Within PBEsol, BiGaO3 (#167) is found to have an atomic volume of 11.6 Å³ per atom.
PtCu3 (#12) (-0.75% biaxial strain parallel to (100)) was studied in PBEsol, where its atomic volume equals 12.3 Å³ per atom.